With r2SCAN+U, we obtain for cobalt manganese chromium oxide (CoMnCrO4) in P4122, tetragonal (for T = 600 K) a phonon frequency at which cumulative κ_lat reaches 50% of the total of 78 cm⁻¹ and a phonon frequency at which cumulative κ_lat reaches 90% of the total of 153 cm⁻¹.
With r²SCAN, we obtain for LaSiBO5 in P31 (at 600 K) a phonon frequency at which cumulative κ_lat reaches 50% of the total of 64 cm⁻¹ and a phonon frequency at which cumulative κ_lat reaches 90% of the total of 586 cm⁻¹.
With r²SCAN, we obtain for Cu3 Nb1 S2 Se2 in Cmm2, orthorhombic (for T = 300 K) a phonon frequency at which cumulative κ_lat reaches 50% of the total of 43 cm⁻¹ and a phonon frequency at which cumulative κ_lat reaches 90% of the total of 65 cm⁻¹.
Calculations on Ca5 Se4 Te1 in I4/m, tetragonal (for T = 300 K) with r2SCAN+rVV10 yield a phonon frequency at which cumulative κ_lat reaches 50% of the total of 59 cm⁻¹ and a phonon frequency at which cumulative κ_lat reaches 90% of the total of 120 cm⁻¹.